Relaxed structures from a DFT study of one H2O molecule in amorphous Y2Si2O7

They can include metastable forms, forms that only their symmetry keeps from distorting, and reference structures, such as a clean host or a free molecule. Many lattices were held, and may come from another functional. Learned potentials proposed many of the starting structures, and made any amorphous part.

A cell of the film with one added H2O (2 H, 71 O, 20 Si and 20 Y atoms), relaxed in r2SCAN+rVV10:
113
Lattice="11.3825 -0.0127 -0.055 -0.011 11.2241 0.1663 -0.0553 0.1671 11.233" pbc="T T T"
O 2.808 2.416 0.164
H 2.545 4.496 0.162
Si 7.402 5.506 0.192
O 1.348 6.479 0.238
O 7.992 3.974 0.282
Si 1.13 8.099 0.283
O 8.578 9.292 0.411
Y 9.973 2.96 0.545
O 10.912 8.344 0.556
O 3.318 4.786 0.681
Si 0.181 5.459 0.846
O 0.092 0.837 1.043
O 3.088 0.047 1.108
O 0.733 3.996 1.181
O 2.089 8.895 1.221
H 2.972 5.186 1.55
Y 4.411 9.492 1.487
O 5.176 2.584 1.64
O 7.719 6.052 1.714
O 5.994 11.107 1.717
O 4.303 7.196 1.785
Y 8.246 11.039 1.977
O 10.955 6.22 2.074
Y 9.181 7.596 2.215
Si 5.696 1.235 2.389
Y 2.341 3 2.434
Y 7.045 3.998 2.51
Y 1.341 10.511 2.621
O 9.527 3.19 2.707
O 10.269 9.647 2.756
O 7.201 1.7 2.869
O 2.764 5.352 2.983
Si 4.145 6.27 3.076
O 7.686 9.157 3.161
O 5.347 5.25 3.398
O 3.364 9.681 3.448
O 2.286 0.996 3.693
O 9.182 0.398 3.816
O 4.965 0.841 3.794
O 0.688 3.475 3.825
O 1.364 8.08 3.826
Si 10.471 3.488 4.016
Y 0.854 5.937 4.009
Si 10.123 10.347 4.221
O 3.688 2.979 4.421
O 10.247 5.072 4.423
O 3.885 7.215 4.444
Si 2.802 8.515 4.387
O 8.515 7.134 4.468
Si 3.618 1.362 4.563
O 7.3 3.893 4.674
Si 7.94 8.622 4.669
O 0.25 10.64 4.718
Y 7.888 1.777 5.049
O 9.929 2.693 5.352
Y 5.121 4.299 5.425
O 9.264 9.468 5.359
O 6.612 8.864 5.579
Y 8.643 5.284 5.802
O 2.843 9.016 5.923
O 3.53 0.806 6.093
O 1.188 6.193 6.087
O 6.874 0.238 6.267
O 6.201 6.073 6.32
Y 1.572 10.883 6.373
O 6.057 2.671 6.764
Y 4.331 7.648 6.838
Si 6.659 9.929 6.849
O 3.767 5.24 6.89
O 11.31 0.665 7.109
O 8.427 3.489 7.43
O 10.523 4.967 7.438
Si 0.673 5.519 7.407
O 0.637 9.236 7.59
O 5.237 9.772 7.618
Y 10.478 2.547 7.697
O 8.204 6.431 7.722
O 7.866 9.404 7.778
Y 9.923 10.276 7.826
Y 4.981 0.886 7.938
O 1.547 4.227 7.918
Si 6.628 6.131 7.887
Si 6.952 3.272 7.973
Si 3.207 4.323 8.105
O 3.883 2.873 8.303
O 8.926 0.989 8.461
O 2.956 7.784 8.496
Si 1.406 8.184 8.546
O 6.367 4.665 8.578
O 0.564 6.741 8.557
O 5.707 7.189 8.673
Y 9.756 6.408 9.174
O 6.759 2.298 9.281
O 9.697 8.623 9.412
O 3.533 5.037 9.513
Si 7.841 1.037 9.689
O 6.813 11.042 9.745
Y 6.895 8.876 9.793
O 10.943 2.241 9.924
O 1.21 8.81 10.023
O 1.613 0.532 10.106
O 4.267 0.96 10.051
O 10.561 10.795 10.299
O 7.924 6.773 10.403
Y 4.696 3.388 10.601
Y 4.141 6.843 10.637
Si 0.125 0.888 10.652
Si 9.906 9.4 10.806
O 10.367 5.287 10.916
O 5.092 8.764 10.893
Si 2.934 1.036 10.953
O 8.472 1.316 11.17
O 5.754 5.414 11.246

A cell of the film with one added H2O (2 H, 71 O, 20 Si and 20 Y atoms), relaxed in r2SCAN+rVV10:
113
Lattice="11.1289 -0.1791 0.0739 -0.1828 11.2254 0.2888 0.0682 0.2867 11.6338" pbc="T T T"
Si 10.95 10.047 0.606
O 3.489 1.264 0.756
O 5 6.821 0.851
O 6.139 3.522 0.97
Si 7.654 4.049 0.968
O 0.529 7.334 1.013
O 1.318 10.468 1.039
O 8.575 2.792 1.526
O 7.381 8.461 1.568
O 7.955 5.399 1.744
O 3.271 8.703 1.674
Y 9.315 7.123 1.815
Y 5.375 1.53 1.921
O 10.13 9.42 1.882
O 10.812 1.775 1.977
O 3.601 3.817 2.091
Si 4.169 7.441 2.066
O 5.617 10.516 2.146
Y 1.931 2.018 2.283
Si 6.395 9.206 2.6
O 1.143 4.391 2.695
Si 9.474 2.193 2.751
O 3.205 6.362 2.779
Y 1.362 8.764 2.858
Si 2.685 4.814 2.998
O 5.343 7.984 3.139
O 3.79 1.202 3.345
O 8.714 0.89 3.369
O 10.857 7.124 3.484
O 0.717 10.925 3.728
Y 9.64 10.269 3.89
O 9.62 3.156 4.044
O 7.252 9.468 4.017
O 8.421 6.876 4.177
O 1.181 2.144 4.445
O 2.695 4.612 4.612
O 6.298 1.995 4.696
O 2.417 8.563 4.7
Si 1.023 0.585 4.832
Y 0.386 4.211 4.849
Y 6.287 6.644 4.784
Si 9.909 7.114 4.801
O 5.791 4.677 5.247
Y 4.303 0.803 5.38
O 10.038 8.647 5.374
O 10.647 0.189 5.536
Y 8.743 1.682 5.545
Si 6.938 9.73 5.613
Si 6.1 3.191 5.796
O 10.422 5.934 5.798
O 4.391 7.097 5.831
O 5.499 10.277 5.954
Si 3.031 8.039 6.089
O 2.02 11.297 6.064
O 8.108 10.662 6.165
O 7.053 8.219 6.343
Y 3.473 5.081 6.562
O 4.733 2.844 6.666
O 7.483 3.072 6.675
O 2.073 6.887 6.795
O 10.209 2.828 6.89
O 1.197 4.424 7.151
O 3.303 9.16 7.233
Y 9.901 9.823 7.356
O 4.255 0.388 7.655
O 1.371 1.799 7.741
Y 0.126 6.611 7.712
Si 0.449 3.081 7.793
O 7.083 6.053 7.829
Si 7.669 7.576 7.801
O 9.252 7.731 7.752
Y 5.139 9.713 8.245
O 0.545 9.149 8.334
Y 2.065 11.099 8.29
O 4.533 5.448 8.431
Y 8.685 3.473 8.59
O 6.565 0.38 8.801
Y 5.029 2.058 8.885
Si 6.048 5.292 8.923
O 6.998 8.505 8.918
O 6.509 3.75 9.008
O 9.598 11.149 8.981
O 9.617 5.5 9.093
H 4.194 6.949 9.062
O 10.948 3.211 9.323
O 4.345 7.816 9.534
H 3.48 8.199 9.812
Si 0.915 8.865 9.901
O 3.007 0.988 9.966
O 0.867 7.226 10.017
Si 9.266 0.388 10.118
O 8.788 1.926 10.166
O 2.378 9.506 10.159
O 3.894 3.358 10.402
O 6.195 5.935 10.399
Si 9.42 5.745 10.666
Si 6.378 11.203 10.665
O 5.406 9.863 10.765
O 10.93 9.352 10.936
Si 2.916 2.229 11.014
O 8.485 4.444 11.094
Y 6.678 7.963 11.126
O 7.884 10.685 11.063
O 5.792 1.137 11.17
O 8.871 7.159 11.174
O 10.457 0.44 11.304
Y 10.535 2.841 11.464
O 10.801 5.301 11.525
O 1.53 2.761 11.6
O 2.423 5.828 11.63
Si 1.01 6.511 11.575
Y 4.439 5.058 11.741
Y 3.513 10.641 11.856

A cell of the film with one added H2O (2 H, 71 O, 20 Si and 20 Y atoms), relaxed in r2SCAN+rVV10:
113
Lattice="11.1289 -0.1791 0.0739 -0.1828 11.2254 0.2888 0.0682 0.2867 11.6338" pbc="T T T"
Si 10.934 9.995 0.597
O 3.468 1.24 0.742
Si 7.685 3.963 0.846
O 4.962 6.945 0.791
O 6.169 3.455 0.874
O 0.536 7.302 1.016
O 1.298 10.444 1.011
O 8.633 2.769 1.467
O 7.944 5.336 1.628
O 7.447 8.399 1.623
O 3.305 8.805 1.72
Y 5.397 1.45 1.819
Y 9.384 7.083 1.831
O 10.142 9.364 1.891
O 10.853 1.768 1.984
O 3.685 3.939 2.126
Si 4.192 7.514 2.078
O 5.782 10.536 2.122
Y 1.972 2.082 2.289
H 6.712 5.369 2.428
Si 6.462 9.196 2.625
Si 9.507 2.198 2.737
O 1.184 4.394 2.693
O 3.122 6.482 2.738
H 5.318 4.584 2.852
Y 1.395 8.757 2.875
Si 2.696 4.909 3.005
O 5.864 5.381 3.008
O 5.344 8.069 3.163
O 3.844 1.242 3.303
O 8.72 0.911 3.352
O 10.888 7.089 3.513
O 0.74 10.932 3.717
Y 9.664 10.288 3.877
O 9.642 3.183 4.014
O 7.32 9.472 4.035
O 8.421 6.838 4.135
O 1.229 2.158 4.451
O 2.722 4.705 4.617
O 6.296 2.12 4.727
Si 1.046 0.593 4.821
Y 6.25 6.615 4.84
Si 9.891 7.1 4.797
O 2.394 8.619 4.751
Y 0.416 4.233 4.861
Y 4.304 0.855 5.35
O 9.997 8.642 5.361
O 10.659 0.209 5.506
Y 8.726 1.718 5.53
Si 6.958 9.762 5.609
O 5.781 4.742 5.666
O 10.385 5.931 5.816
O 4.365 7.117 5.834
Si 6.074 3.193 5.94
O 5.506 10.326 5.894
O 2.049 11.29 6.042
Si 3.009 8.033 6.111
O 8.106 10.709 6.181
O 7.027 8.281 6.391
Y 3.491 5.1 6.63
O 4.669 2.782 6.715
O 7.434 2.925 6.82
O 2.034 6.874 6.769
O 10.169 2.85 6.874
O 1.203 4.369 7.15
O 3.316 9.098 7.311
Y 9.918 9.855 7.34
O 4.27 0.375 7.645
O 1.253 1.708 7.703
Y 0.108 6.652 7.704
Si 0.411 3.045 7.772
Si 7.646 7.604 7.832
O 9.223 7.791 7.797
O 7.096 6.074 7.857
Y 5.171 9.751 8.146
O 0.538 9.123 8.309
Y 2.081 11.079 8.279
O 4.498 5.486 8.49
Y 8.657 3.457 8.632
O 6.573 0.342 8.781
Y 5.046 2.056 8.902
Si 6.016 5.354 8.935
O 6.906 8.468 8.961
O 9.535 11.087 9.01
O 6.482 3.806 9.065
O 9.657 5.495 9.062
O 10.92 3.154 9.316
O 2.989 1.035 9.92
Si 0.924 8.852 9.878
O 0.866 7.215 10.014
Si 9.207 0.334 10.142
O 2.351 9.549 10.12
O 8.738 1.875 10.196
O 3.93 3.359 10.434
O 6.179 6.031 10.406
Si 9.473 5.732 10.633
Si 6.323 11.111 10.623
O 5.347 9.768 10.68
O 10.918 9.312 10.921
Si 2.923 2.241 11.007
O 8.521 4.413 11.006
O 5.72 1.039 11.124
O 7.822 10.606 11.072
O 8.926 7.133 11.175
Y 6.785 7.995 11.19
O 10.398 0.384 11.33
Y 10.558 2.78 11.446
O 10.823 5.266 11.516
O 1.548 2.792 11.6
O 2.426 5.805 11.624
Si 1.021 6.496 11.56
Y 4.446 5.128 11.685
Y 3.445 10.603 11.767

A cell of the film with one added H2O (2 H, 71 O, 20 Si and 20 Y atoms), relaxed in r2SCAN+rVV10:
113
Lattice="11.1289 -0.1791 0.0739 -0.1828 11.2254 0.2888 0.0682 0.2867 11.6338" pbc="T T T"
O 3.445 1.363 0.674
Si 10.9 10.078 0.667
O 6.17 3.529 0.932
O 5.008 6.874 0.884
Si 7.701 4.014 0.963
O 1.278 10.544 1.04
O 0.569 7.281 1.116
O 8.575 2.7 1.456
O 7.439 8.413 1.66
O 3.328 8.817 1.686
Y 5.41 1.507 1.832
O 8.047 5.331 1.776
O 10.887 1.84 1.856
Y 9.373 7.069 1.932
O 10.127 9.384 1.928
O 3.622 3.989 2.112
Si 4.189 7.531 2.092
Y 1.984 2.209 2.184
O 5.738 10.543 2.193
Si 9.534 2.13 2.661
O 1.172 4.464 2.713
Si 6.453 9.207 2.655
O 3.13 6.513 2.778
Y 1.431 8.741 2.915
Si 2.693 4.944 3.058
O 3.818 1.272 3.243
O 5.361 8.018 3.186
O 8.809 0.8 3.256
O 10.906 7.146 3.615
O 0.731 10.777 3.733
O 9.646 3.105 3.954
Y 9.659 10.146 3.973
O 7.3 9.436 4.078
O 1.199 2.099 4.261
O 8.477 6.907 4.285
Si 1.041 0.564 4.727
O 6.333 1.972 4.662
O 2.695 4.726 4.662
O 2.535 8.651 4.747
Y 0.405 4.121 4.842
Y 6.287 6.672 4.891
Si 9.964 7.091 4.943
O 5.989 4.653 5.005
Y 4.312 0.878 5.285
O 10.639 0.241 5.394
Y 8.645 1.683 5.406
O 10.122 8.603 5.577
Si 6.963 9.769 5.645
O 2.22 0.163 5.741
Si 6.113 3.231 5.71
O 10.44 5.873 5.93
O 4.384 7.032 5.889
O 5.513 10.341 5.911
Si 3.059 7.994 6.115
O 8.138 10.697 6.182
O 7.015 8.31 6.459
O 4.73 2.928 6.563
O 7.441 3.066 6.661
O 1.969 6.9 6.716
O 10.057 2.68 6.839
O 1.426 3.458 6.827
Y 3.224 4.993 6.776
O 3.356 9.071 7.338
Y 10.029 10.078 7.431
O 4.311 0.461 7.558
Si 0.312 2.576 7.642
O 0.568 0.991 7.805
Y 0.086 6.895 7.818
O 7.163 6.104 7.855
Si 7.669 7.667 7.9
O 9.228 7.928 7.932
Y 5.221 9.807 8.155
Y 2.165 10.994 8.242
O 4.59 5.421 8.34
O 0.571 9.174 8.382
Y 8.695 3.545 8.498
Y 5.089 2.135 8.814
O 1.702 5.189 8.793
O 6.523 0.369 8.865
Si 6.061 5.361 8.909
O 6.571 3.824 9.043
H 1.107 4.407 9.024
O 6.838 8.459 9.021
O 9.698 5.51 9.116
O 11.092 3.097 9.156
O 9.174 10.817 9.153
H 2.163 5.448 9.625
O 2.982 1.136 9.808
O 8.821 1.935 10.049
Si 0.909 8.957 9.973
O 0.806 7.339 10.114
Si 9.106 0.352 10.21
O 2.354 9.626 10.174
O 3.964 3.443 10.348
O 6.129 6.048 10.383
Si 9.466 5.752 10.689
Si 6.244 11.158 10.715
O 5.31 9.793 10.756
Si 2.934 2.334 10.91
O 10.904 9.387 11.003
O 8.518 4.451 11.084
O 5.626 1.098 11.169
O 8.913 7.15 11.236
Y 6.772 7.993 11.231
O 7.715 10.783 11.305
O 10.341 0.438 11.354
Y 10.542 2.813 11.364
O 1.553 2.92 11.461
O 10.852 5.282 11.522
O 2.447 5.861 11.47
Si 1.022 6.537 11.597
Y 4.488 5.109 11.759
Y 3.413 10.704 11.81

A cell of the film with one added H2O (2 H, 71 O, 20 Si and 20 Y atoms), relaxed in r2SCAN+rVV10:
113
Lattice="11.1289 -0.1791 0.0739 -0.1828 11.2254 0.2888 0.0682 0.2867 11.6338" pbc="T T T"
Y 4.375 4.837 0.155
O 2.357 5.551 0.162
O 1.495 2.278 0.278
Y 3.526 10.176 0.302
Si -0.055 10.147 0.508
O 5.123 7.032 0.686
O 3.658 1.105 0.819
Si 7.629 4.169 0.861
O 6.159 3.534 0.962
O 0.393 7.291 1.03
O 1.425 10.364 1.077
O 8.759 3.057 1.352
O 7.521 8.66 1.548
O 7.83 5.546 1.605
Y 5.772 1.364 1.748
O 3.232 8.408 1.726
Y 9.264 7.173 1.803
O 10.199 9.354 1.815
O 5.493 10.373 1.877
O 3.231 3.776 2.101
Si 4.428 7.407 2.07
O 10.492 1.38 2.167
Y 2.286 1.756 2.509
Si 9.107 2.101 2.624
Si 6.46 9.31 2.572
O 7.994 0.927 2.741
Y 1.334 8.523 2.849
O 4.355 5.971 2.886
O 1.808 6.03 3.029
O 5.482 8.106 3.132
Si 3.034 4.982 3.158
O 4.258 1.244 3.274
Y 9.52 10.559 3.53
O 10.698 7.009 3.64
O 0.708 10.637 3.749
O 9.236 2.934 3.994
O 0.585 3.324 4.03
O 8.19 7.02 3.994
O 7.176 9.772 4.006
H 10.717 2.908 4.092
H 1.092 2.701 4.626
O 2.63 8.621 4.569
O 2.853 4.427 4.669
Y 6.097 6.523 4.682
O 2.033 1.365 4.775
Y 0.644 5.478 4.776
Si 9.558 7.322 4.79
Si 0.915 0.197 4.887
O 5.947 4.507 5.029
O 10.453 0.482 5.079
O 6.393 1.825 5.122
O 9.737 8.893 5.14
Y 4.321 0.94 5.388
Si 6.843 9.816 5.642
Y 8.654 1.723 5.739
O 4.229 6.788 5.797
Si 6.151 3.221 5.932
O 10 6.252 5.934
Si 2.985 7.879 5.94
O 5.366 10.287 6.022
O 6.942 8.219 6.186
O 1.739 6.806 6.277
O 7.984 10.713 6.336
O 0.931 10.633 6.553
Y 3.259 4.914 6.74
O 4.726 2.965 6.752
O 7.508 3.269 6.827
O 10.085 2.699 7.178
O 0.909 4.673 7.171
Y 9.951 9.87 7.193
O 3.246 8.754 7.258
O 3.867 0.426 7.568
O 1.603 2.22 7.7
Si 7.445 7.661 7.701
Si 0.383 3.249 7.849
O 6.948 6.094 7.785
Y -0.051 6.798 7.765
O 9.021 7.944 7.809
Y 4.762 9.778 8.263
O 0.461 8.92 8.364
O 4.38 5.386 8.47
Y 1.679 11.382 8.517
O 6.367 0.466 8.618
Y 8.591 3.547 8.728
O 6.606 8.495 8.789
Y 4.87 2.128 8.902
Si 5.915 5.361 8.907
O 10.047 11.205 8.943
O 6.384 3.813 9.098
O 9.636 5.557 9.08
O 11.072 3.276 9.476
Si 1.08 8.775 9.847
Si 9.447 0.345 10.003
O 2.51 9.524 10.007
O 2.981 0.989 10.078
O 8.908 1.86 10.129
O 0.988 7.152 10.074
O 6.072 6.093 10.342
Si 6.419 11.236 10.446
O 3.845 3.347 10.594
O 7.953 10.613 10.649
Si 9.456 5.787 10.654
O 5.421 9.913 10.654
O 0.004 9.507 10.819
O 8.38 4.569 10.965
Y 6.818 8.078 11.041
O 6.035 1.197 11.071
O 8.953 7.23 11.132
Si 2.953 2.155 11.211
O 10.532 0.351 11.291
Y 10.629 2.749 11.519
O 10.789 5.263 11.542
Si 1.003 6.485 11.629

A cell of the film with one added H2O (2 H, 71 O, 20 Si and 20 Y atoms), relaxed in r2SCAN+rVV10:
113
Lattice="11.1289 -0.1791 0.0739 -0.1828 11.2254 0.2888 0.0682 0.2867 11.6338" pbc="T T T"
Y 4.365 4.813 0.212
O 1.507 2.268 0.32
Y 3.556 10.151 0.337
Si -0.035 10.114 0.505
O 5.058 7.051 0.69
O 3.67 1.075 0.848
Si 7.612 4.138 0.89
O 6.152 3.487 0.998
O 0.404 7.272 1.016
O 1.447 10.325 1.068
O 8.778 3.058 1.366
O 7.544 8.636 1.548
O 7.788 5.536 1.601
Y 5.775 1.324 1.788
Y 9.244 7.146 1.804
O 10.248 9.324 1.836
O 3.265 8.446 1.892
O 5.523 10.335 1.879
Si 4.45 7.395 2.125
O 10.502 1.386 2.183
O 3.291 3.711 2.205
Y 2.289 1.707 2.571
Si 9.103 2.086 2.636
Si 6.496 9.285 2.588
O 8.005 0.898 2.714
H 0.399 4.454 2.75
Y 1.28 8.521 2.818
O 4.41 5.939 2.901
O 1.864 5.975 2.892
Si 3.085 4.964 3.199
O 5.538 8.073 3.158
O 4.263 1.113 3.298
Y 9.559 10.569 3.524
O 0.364 3.929 3.571
O 10.684 7.01 3.581
H 10.525 3.425 3.824
O 0.82 10.695 3.78
O 9.172 2.934 3.995
O 8.209 7.003 4.023
O 7.211 9.768 4.014
O 2.06 1.463 4.799
O 2.885 4.574 4.766
Y 6.108 6.49 4.754
Si 9.589 7.351 4.769
O 2.036 8.008 4.805
Si 0.936 0.312 4.904
Y 0.914 5.843 4.87
O 10.454 0.509 5.031
O 5.981 4.445 4.974
O 6.409 1.783 5.117
O 9.765 8.929 5.097
Y 4.341 0.91 5.413
Y 8.665 1.698 5.734
Si 6.886 9.801 5.655
O 4.34 7.005 5.791
Si 6.17 3.191 5.915
O 10.136 6.387 5.951
O 5.409 10.273 6.04
Si 2.954 7.756 6.145
O 7.009 8.216 6.204
O 8.022 10.699 6.356
O 0.919 10.763 6.591
O 4.758 2.89 6.753
O 7.521 3.254 6.825
O 1.989 6.585 6.836
Y 3.024 4.482 6.937
O 0.675 4.602 7.102
O 3.161 8.966 7.165
Y 9.986 9.844 7.194
O 10.056 2.462 7.287
O 3.895 0.437 7.621
O 1.734 2.373 7.74
Si 7.454 7.644 7.724
O 6.926 6.082 7.785
Si 0.327 3.19 7.864
Y 11.061 6.562 7.937
O 9.027 7.928 7.872
Y 4.775 9.765 8.246
Y 1.893 0.184 8.251
O 4.355 5.273 8.372
O 0.484 8.902 8.351
O 6.401 0.424 8.631
Y 8.563 3.477 8.754
O 6.587 8.465 8.803
Si 5.868 5.324 8.873
Y 4.917 2.083 8.958
O 10.09 11.15 8.983
O 6.382 3.791 9.103
O 9.589 5.489 9.105
O 11.079 3.233 9.503
Si 1.092 8.762 9.837
Si 9.464 0.3 10.022
O 2.523 9.506 10.009
O 2.98 0.977 10.112
O 0.98 7.135 10.077
O 8.915 1.811 10.164
O 5.961 6.068 10.316
Si 6.439 11.192 10.461
O 3.866 3.324 10.633
Si 9.412 5.743 10.675
O 5.427 9.881 10.665
O 7.97 10.568 10.667
O 0.011 9.479 10.816
O 8.33 4.538 10.984
Y 6.784 8.03 11.043
O 6.038 1.16 11.072
O 8.923 7.196 11.13
O 10.542 0.32 11.319
Si 2.964 2.138 11.252
Y 10.638 2.707 11.547
O 10.76 5.242 11.558
Si 0.993 6.451 11.621
O 2.394 5.75 11.759

A cell of the film with one added H2O (2 H, 71 O, 20 Si and 20 Y atoms), relaxed in r2SCAN+rVV10:
113
Lattice="11.1289 -0.1791 0.0739 -0.1828 11.2254 0.2888 0.0682 0.2867 11.6338" pbc="T T T"
O 2.443 5.454 0.158
O 1.577 2.26 0.254
Y 4.477 4.756 0.307
Y 3.707 10.198 0.341
Si 0.054 10.235 0.532
O 5.117 6.984 0.732
O 3.766 1.092 0.827
Si 7.684 4.061 0.909
O 6.244 3.367 1.027
O 0.547 7.248 1.129
O 1.509 10.552 1.176
O 8.868 2.995 1.392
O 7.745 5.499 1.57
O 7.586 8.528 1.676
O 3.267 8.457 1.772
O 10.329 9.361 1.799
Y 5.745 1.257 1.948
Y 9.346 6.984 1.92
O 5.56 10.247 1.933
Si 4.357 7.324 2.092
O 10.706 1.431 2.244
O 3.471 3.373 2.272
Y 2.197 1.364 2.444
Si 9.271 2.062 2.678
H 11.034 4.76 2.728
O 3.985 5.864 2.703
Si 6.473 9.155 2.659
O 8.194 0.841 2.801
O 1.419 5.065 2.758
Y 1.337 8.726 2.799
Si 2.927 4.626 3.113
O 10.142 5.054 3.09
O 5.461 7.922 3.191
O 4.131 0.671 3.287
H 9.64 4.261 3.479
Y 9.538 10.467 3.554
O 10.799 7.408 3.719
O 0.808 10.663 3.871
O 9.21 2.955 4.007
O 8.28 7.011 4.078
O 7.147 9.697 4.088
O 2.287 7.753 4.522
O 1.981 1.53 4.724
O 2.807 4.539 4.733
Y 0.834 5.815 4.764
Si 0.888 0.373 4.948
O 6.307 1.799 4.934
O 6.018 4.452 4.908
Y 6.2 6.49 4.854
Si 9.618 7.454 4.856
O 10.406 0.502 5.021
O 9.631 9.007 5.279
Y 4.254 0.857 5.399
Y 8.64 1.697 5.676
Si 6.871 9.812 5.736
Si 6.127 3.164 5.824
O 4.337 6.702 5.888
O 10.156 6.419 5.973
Si 3.022 7.653 6
O 5.41 10.307 6.117
O 6.983 8.218 6.284
O 7.986 10.736 6.44
O 0.894 10.851 6.646
O 4.729 2.895 6.685
O 1.919 6.654 6.726
O 7.453 3.169 6.782
Y 3.097 4.622 6.873
O 3.253 8.946 6.891
O 0.697 4.637 7.055
O 10.061 2.496 7.234
Y 9.962 9.894 7.298
O 3.847 0.42 7.604
O 1.736 2.397 7.721
Si 0.339 3.228 7.813
O 6.966 6.061 7.814
Si 7.452 7.646 7.799
Y -0.036 6.771 7.869
O 9.022 7.957 7.945
Y 1.845 0.283 8.317
Y 4.679 9.727 8.287
O 4.395 5.256 8.421
O 0.534 8.917 8.385
O 6.346 0.369 8.684
Y 8.594 3.5 8.716
Y 4.935 2.079 8.898
Si 5.909 5.293 8.915
O 6.549 8.425 8.87
O 10.175 11.216 9.046
O 6.432 3.757 9.098
O 9.626 5.52 9.12
O 11.082 3.27 9.454
Si 1.248 8.778 9.827
O 2.715 9.481 9.882
Si 9.494 0.362 10.054
O 3.071 0.982 10.11
O 1.094 7.177 10.142
O 8.933 1.863 10.157
O 6.049 5.998 10.37
Si 6.468 11.146 10.505
O 3.961 3.338 10.612
Si 9.493 5.744 10.701
O 5.513 9.806 10.744
O 8.033 10.587 10.662
O 0.302 9.614 10.851
O 8.451 4.498 11.016
Y 6.852 7.957 11.131
O 6.068 1.063 11.173
Si 3.064 2.163 11.239
O 9.023 7.187 11.201
O 10.574 0.393 11.346
Y 10.714 2.794 11.525
O 10.868 5.264 11.554
Si 1.112 6.456 11.681

A cell of the film (70 O, 20 Si and 20 Y atoms), relaxed in r2SCAN+rVV10:
110
Lattice="11.1289 -0.1791 0.0739 -0.1828 11.2254 0.2888 0.0682 0.2867 11.6338" pbc="T T T"
O 1.613 2.203 0.094
Y 4.415 4.756 0.312
Y 3.578 10.145 0.368
Si -0.033 10.185 0.607
O 3.816 1.079 0.747
O 5.053 6.961 0.773
Si 7.749 4.038 1.02
O 0.507 7.239 1.143
O 6.246 3.498 1.161
O 1.436 10.524 1.184
O 8.912 2.923 1.453
O 7.463 8.515 1.594
O 8.053 5.388 1.791
Y 9.321 7.11 1.847
O 3.151 8.46 1.784
O 10.261 9.349 1.935
Y 5.718 1.31 1.994
O 5.407 10.211 1.978
Si 4.224 7.317 2.103
O 10.909 1.531 2.196
O 3.377 3.43 2.156
Y 2.153 1.376 2.343
O 1.015 4.681 2.575
Si 6.368 9.123 2.612
O 3.579 5.948 2.659
Si 9.581 2.224 2.772
Si 2.592 4.613 2.929
Y 1.296 8.635 2.986
O 4.047 0.682 3.226
O 5.396 7.857 3.182
O 8.524 1.067 3.254
O 10.835 6.847 3.7
Y 9.56 10.464 3.734
O 0.772 10.716 3.83
O 8.307 7.124 4.05
O 7.104 9.707 4.007
O 9.753 3.191 4.07
O 2.465 4.525 4.559
Y 0.186 4.856 4.608
O 1.973 1.587 4.684
O 6.271 1.896 4.653
O 2.531 8.474 4.684
O 6.087 4.562 4.809
Si 9.712 7.251 4.839
Si 0.983 0.356 4.948
Y 6.223 6.591 4.901
O 10.507 0.468 5.187
O 10.004 8.804 5.227
Y 4.196 0.937 5.304
Y 8.683 1.751 5.533
Si 6.108 3.203 5.627
Si 6.862 9.88 5.651
O 4.238 6.74 5.796
O 9.985 6.122 5.967
Si 3.03 7.857 6.086
O 5.473 10.478 6.12
O 8.112 10.724 6.212
O 6.947 8.325 6.26
O 4.661 2.977 6.401
Y 3.095 4.923 6.585
O 1.088 10.753 6.584
O 7.379 3.094 6.665
O 1.854 6.852 6.665
O 0.79 4.596 6.978
O 10.064 2.599 7.14
Y 10.074 9.902 7.242
O 3.5 8.844 7.261
O 3.895 0.529 7.509
O 6.843 6.192 7.72
O 1.654 2.268 7.762
Si 0.362 3.224 7.797
Y -0.049 6.738 7.782
Si 7.454 7.732 7.759
O 9.039 7.974 7.811
Y 1.921 0.188 8.302
O 4.392 5.033 8.293
Y 4.872 9.986 8.345
O 0.486 8.925 8.427
Y 4.776 2.375 8.64
Y 8.59 3.472 8.673
Si 5.869 5.342 8.843
O 6.29 0.754 8.93
O 6.644 8.57 8.861
O 6.49 3.854 9.045
O 10.266 11.206 9.028
O 9.508 5.557 9.103
O 11.064 3.391 9.398
Si 1.099 8.775 9.918
Si 9.551 0.347 10.025
O 3.205 0.996 10.004
O 9.05 1.874 10.094
O 2.52 9.553 10.07
O 1.014 7.158 10.153
O 5.893 6.118 10.264
O 8.046 10.619 10.541
O 4.02 3.361 10.578
Si 9.386 5.745 10.692
Si 6.538 11.362 10.67
O 5.504 10.025 10.763
O 0.062 9.497 10.954
Si 3.135 2.145 11.148
O 8.378 4.492 11.077
Y 6.747 8.057 11.088
O 8.863 7.178 11.201
O 10.53 0.362 11.397
Y 10.756 2.82 11.486
O 10.77 5.282 11.537
O 6.593 1.113 11.615
Si 1.029 6.432 11.691
O 2.422 5.693 11.781
